compound & symmetry & case & theory & surface energy [J/m²] \\
\hline
L10 NiPd (110) & P4/mmm, No. 123 & t$_{film}$ = 7.5 Å & PET-OMat-S (machine-learned potential) & 1.77 \\